Computed values

With PBEsol on rescaled r2SCAN geometries, we obtain for F trapped at a vacancy of Co in CoSi (P213) (F next to 1 Si, including the vacancy's formation, F taken from HF with release of H2, removed Co referred to the pure element) (remark: not checked against measurements) a solution energy (without zero-point energy) of 4.31 eV and a solution energy (with zero-point energy from r2SCAN) of 4.25 eV.
Calculations on the dissociation of adsorbed MoOCl4 into adsorbed MoOCl3 and Cl on O-covered, Si-terminated tetragonal MoSi2(112) (12.1 O nm⁻²) (slab area 1.24 × 10⁻¹⁴ cm² per cell) with harmonic transition-state theory on optB88-vdW//rev-vdW-DF2 (remark: the same calculation in rev-vdW-DF2 missed its lab check on clean surfaces' barriers; the surface itself rearranges; an adsorbed state may be short-lived; it may split as it lands; the layer has a lower arrangement that the search missed; may include a further rebuilding of the surface) yield a log10 of the forward rate constant in s⁻¹ (200 °C) of 9.5, a log10 of the forward rate constant in s⁻¹ (300 °C) of 10.4 and a log10 of the forward rate constant in s⁻¹ (400 °C) of 11.1.
Calculations on CH2OH adsorbed on Mo(110) with a precoverage of 4.5 N(CH3)2 nm⁻² (slab area 1.12 × 10⁻¹⁴ cm² per cell) with rev-vdW-DF2 (remark: the layer rearranges into a higher form than its reference, and a lower one may exist) yield a shortest bond from adsorbate C to surface Mo of 2.26 Å, a shortest bond from adsorbate H to surface Mo of 2.04 Å, a shortest bond from adsorbate O to surface Mo of 2.29 Å, a longest C-H bond length within the adsorbate of 1.15 Å, a C-O bond length within the adsorbate of 1.49 Å and a O-H bond length within the adsorbate of 0.98 Å.
With DFT (r2SCAN), we obtain for interfacial Cl in the coincidence cell of Cu(111) on Ta-terminated trigonal Ta2N(0001) (substituting on the most compressed Cu site, one solute atom per 0.72 nm², matched at 13:9 surface cells, rotated by 13.9°, Ta2N strained by -1.2% and -1.2%) (remark: not checked against measurements; an idealized interface, with no sites tried inside the Ta2N) a segregation energy from a substitutional site in bulk Cu (negative if bound) of -0.29 eV.
Calculations on HfCuSi2 (P4/nmm) (structure optimized with r2SCAN) with r2SCAN + SOC + Boltzmann transport with a constant relaxation time (remark: the same calculation in r2SCAN missed its lab check on Hall coefficients for a constant mean free path) yield an ordinary weak-field Hall coefficient at 295 K (negative if electron-like) (field along a) of 4.61 ×10⁻¹⁰ m³/C, an ordinary weak-field Hall coefficient at 295 K (negative if electron-like) (field along c) of 0.245 ×10⁻¹⁰ m³/C and an ordinary weak-field Hall coefficient at 295 K (negative if electron-like) (averaged over directions) of 3.15 ×10⁻¹⁰ m³/C.
With r2SCAN+rVV10, we obtain for the reaction MoCl5 → MoCl4* + Cl* at a full inhibitor layer of 3-hexyne (bound by hexyne + H* → C6H11*; 2.5 per nm²) on amorphous HfO2 with 6.7 OH per nm² (1.19 nm² cell) (remark: not checked against measurements; an unconfirmed saddle; includes a rearrangement of the surface; one patch of a glass that a learned potential made) a transition-state energy (relative to the separated reactants) of -0.23 eV and a shift of the transition-state energy by the inhibitor (inhibited less uninhibited surface, each at its best site) of 2.35 eV.
With PBE0-D4//rev-vdW-DF2, we obtain for the sublimation Nb2(C6H7P)4Cl8(s) → Nb2(C6H7P)4Cl8(g) (C6H7P has SMILES Pc1ccccc1) (orthorhombic molecular crystal in Pbca with 4 formula units in the unit cell) (remark: the same calculation in rev-vdW-DF2 missed its lab check on differences between like compounds) a static sublimation energy (no vibrations) of 248.3 kJ/mol, a sublimation enthalpy at 298 K (estimated as the static energy minus 2RT) of 243.4 kJ/mol and a D4 dispersion part of the static sublimation energy of 251.6 kJ/mol.
Calculations on SrAg2Si2 (I4/mmm) (structure optimized with r2SCAN) with LAK + Boltzmann transport with a constant relaxation time (remark: the same calculation in r2SCAN missed its lab check on Hall coefficients for a constant mean free path; a component's sign depends on the scattering that is assumed) yield an ordinary weak-field Hall coefficient at 295 K (negative if electron-like) (field along a) of -0.877 ×10⁻¹⁰ m³/C, an ordinary weak-field Hall coefficient at 295 K (negative if electron-like) (field along c) of -0.291 ×10⁻¹⁰ m³/C and an ordinary weak-field Hall coefficient at 295 K (negative if electron-like) (averaged over directions) of -0.681 ×10⁻¹⁰ m³/C.
With PBE0-D3(BJ)//ωB97X-D3(BJ), we obtain for the gas-phase dissociative electron attachment e⁻ + InCl2(dmp) → InCl2⁻ + dmp (dmp: 3-dimethylaminopropyl) (remark: not checked against measurements) a thermochemical threshold energy at 0 K of 0.18 eV.
With B3LYP-D4/C-PCM with no outer waters, we obtain for [Co(C3H6NO3)(H2O)4]⁺ dissolved in water (octahedral, quartet, ligand bound by 1 amine N and 1 carboxyl O, protonated at alcohol O; ligand, in any protonation state: L-serinate) a bond length from Co to the ligand's carboxyl O of 2.067 Å, a bond length from Co to the ligand's amine N of 2.132 Å, a shortest bond length from Co to water of 2.139 Å and a longest bond length from Co to water of 2.156 Å.
With transition-state theory on rev-vdW-DF2//r2SCAN+rVV10, we obtain for the reaction SiH3CH3(g) → SiH2CH3* + H* (dissociative adsorption) at the two atoms of one dimer (bare Si and bare Si) on clean (001) surface of silicon with 2×1 periodicity (slab model with a 2.36 nm² lateral cell) (remark: r2SCAN+rVV10 missed its lab check on barriers) a log10 of the rate of crossing the barrier in s⁻¹ (from the gas at 1 Torr, per free site, 400 °C) of 2.6, a log10 of the rate of crossing the barrier in s⁻¹ (from the gas at 1 Torr, per free site, 600 °C) of 2.5, a log10 of the rate of crossing the barrier in s⁻¹ (from the gas at 1 Torr, per free site, 800 °C) of 2.5, a log10 of the rate of crossing the barrier in s⁻¹ (from the gas at 1 Torr, per free site, 1000 °C) of 2.5, a log10 of the rate constant of crossing the barrier in s⁻¹ (from the adsorbed state, 400 °C) of 9.6 and a log10 of the rate constant of crossing the barrier in s⁻¹ (from the adsorbed state, 600 °C) of 10.2.
Calculations on the reaction Co(EtCp)2(g) + Al(CH3)3(g) → CoAl(s) + 31/14 cyclo[C(CHCH3)CHCHCHCH](g) + 23/14 H2(g) + 3/2 CH4(g) with ωB97M-V with measured sublimation enthalpies and rev-vdW-DF2's formation energy of the solid (remark: this method missed its lab check) yield a reaction enthalpy at 298 K of 0.40 eV.
With r2SCAN+rVV10//rev-vdW-DF2, we obtain for Mo((CH3)3CN)(N(CH3)2) adsorbed on Si-terminated Mo3Si(110) (remark: the same calculation in rev-vdW-DF2 missed its lab check) a formation energy (against Mo(s), CH4(g), NH3(g) and H2(g)) of 3.82 eV.
With transition-state theory on ωB97M-V//r2SCAN+rVV10, we obtain for the reaction C4H12NOSi* + H* → C4H13NOSi at a full inhibitor layer of bis(dimethylamino)dimethylsilane (bound by SiMe2(NMe2)2 + H* → SiC4H12N* + C2H7N; 1.8 per nm²) on amorphous Al2O3 with 7.2 OH per nm² (1.11 nm² cell) (remark: r2SCAN+rVV10 missed its lab check on layers' densities and losses; one patch of a glass that a learned potential made; the slab has a lower form) a log10 of the net rate per site in s⁻¹, ignoring competing reactions (150 °C) of -0.5, a log10 of the net rate per site in s⁻¹, ignoring competing reactions (250 °C) of 3.3, a log10 of the net rate per site in s⁻¹, ignoring competing reactions (350 °C) of 5.9 and a log10 of the net rate per site in s⁻¹, ignoring competing reactions (450 °C) of 7.7.
Calculations on the reaction MoOF4 → MoF4* + O* at a full inhibitor layer of bis(dimethylamino)dimethylsilane (bound by SiMe2(NMe2)2 → SiC4H12N* + C2H6N*; 1.3 per nm²), less one molecule per cell, on bare W(110) surface (A = 1.48 nm², P = 10 Pa) with transition-state theory on r2SCAN+rVV10 (remark: not checked against measurements; with estimated vibrations) yield a log10 of the net rate per site in s⁻¹, ignoring competing reactions (250 °C) of 4.2, a log10 of the net rate per site in s⁻¹, ignoring competing reactions (400 °C) of 4.2 and a log10 of the net rate per site in s⁻¹, ignoring competing reactions (550 °C) of 4.1.
Calculations on a C atom (in C6H10; bonded to 2 C, and to Si of the surface) of reacted 3-hexyne (inserted into a surface Si-N bond) on a-Si3N4 surface at coverages of 4.3 nm⁻² for NH2 and 4.3 nm⁻² for NH (adsorbate coverage of 0.86 per nm²) with r2SCAN ΔSCF on r2SCAN+rVV10 geometries (remark: its lab check passed, but had no case like this; one small patch, and a learned potential made the glass; the surface is metastable, as it has a lower form; other products may be lower) yield a core-level C 1s binding energy (from the vacuum level of the adsorbate-free surface, calibrated to one measured line) of 286.96 eV.
Calculations on interstitial Zn in alpha-germanium (lowest-energy structure taken separately for each charge) with hybrid DFT (HSE06) yield an isotropic principal value of the elastic dipole (positive if it expands the crystal) (charge +2, Fermi level at the valence band top) of 7.6 eV.
Calculations on an O atom (bonded to 3 In at 2.01 to 2.11 Å) in amorphous In-Ga-O with In:Ga = 3:1 (defect-free, melt-quenched sample 2) with DFT (r2SCAN) (remark: such values missed their lab check; a learned potential made the glass; the sign means little, as η is near 1) yield a quadrupole coupling C_Q of ¹⁷O of 4.36 MHz and a field-gradient asymmetry η of 0.99.
With CCSD(T)//ωB97X-D3(BJ), we obtain for the gas-phase dissociative ionization e⁻ + SnFI → SnI⁺ + F + 2 e⁻ (remark: not checked against measurements) a thermochemical threshold energy at 0 K of 11.95 eV.
With LAK ΔSCF on r2SCAN geometries, we obtain for a Zn atom (neighbours O at 1.83, 1.91 and 2.20 Å; H at 1.65 Å; nearest metal Ga at 2.74 Å; 1.65 Å from the defect) at an O vacancy holding one H (charge +1; as H on metal; the missing O was bonded to 1 In and 3 Zn; nearest metals Zn at 1.8 Å, In at 2.1 Å, Zn at 2.3 Å, Zn at 2.5 Å and Zn at 3.6 Å) in amorphous InGaZnO_x (In/Ga/Zn molar ratio 1/1/2) (remark: not checked against measurements; a learned potential made the glass; without the cell's charged background, about 0.2 eV higher per unit of positive charge) a core-level Zn 2p binding-energy shift (relative to its element's mean in the defect-free film) of 0.32 eV.
With LAK ΔSCF on r2SCAN geometries, we obtain for an In atom (neighbours O at 2.09, 2.10, 2.19, 2.22, 2.32 and 2.62 Å; nearest metal Zn at 2.98 Å; 3.04 Å from the defect) at interstitial H (charge +1; as a hydroxyl; nearest metals In at 2.6 Å, In at 2.6 Å, In at 3.0 Å, Ga at 3.2 Å and In at 3.8 Å) in amorphous InGaZnO_x (In/Ga/Zn molar ratio 3/1/1) (remark: not checked against measurements; a learned potential made the glass; without the cell's charged background, about 0.2 eV higher per unit of positive charge) a core-level In 3d binding-energy shift (relative to its element's mean in the defect-free film) of 0.41 eV.
With ωB97M-V//ωB97X-D3(BJ), we obtain for the gas-phase ligand exchange MoH2Cp2 + SiH2I2 → MoHCp2I + SiH3I (remark: not checked against measurements; part of the path wasn't followed, so the barrier may be higher) an activation enthalpy at 298 K (from separated reactants, singlet path) of 91.7 kJ/mol.
With hybrid DFT (HSE06), we obtain for interstitial H adjacent to Mg replacing Si in alpha-quartz silica (P3221) (μ_tot(q = +2) = 1 μB, μ_tot(q = +1) = 0 μB) (remark: it has rearranged away from the named sites; the same atoms are lower as another defect; such barriers missed their lab check, and real ones can be far lower) a classical capture barrier from the configuration-coordinate curves (hole capture at charge +1) of 0.17 eV.
Calculations on an O atom (bonded to 2 In and 2 Ga; 2.55 Å from the defect) at an O vacancy holding one H (charge -1; as H on metal; the missing O was bonded to 2 In and 1 Ga; nearest metals Ga at 1.5 Å, In at 2.0 Å, In at 2.4 Å, Ga at 3.0 Å and Ga at 3.4 Å) in amorphous In-Ga-O with In:Ga = 1:2 with DFT (r2SCAN) (remark: not checked against measurements; a learned potential made the glass; metals trap two of the electrons, and in HSE06 such forms are almost never as stable as charge +1; without the cell's charged background, about 0.2 eV higher per unit of positive charge; with the core hole its sign may differ) yield an initial-state O 1s binding-energy shift (relative to its element's mean in the defect-free film) of 0.01 eV and an initial-state O 1s binding-energy shift (relative to the same atom without the defect) of -0.24 eV.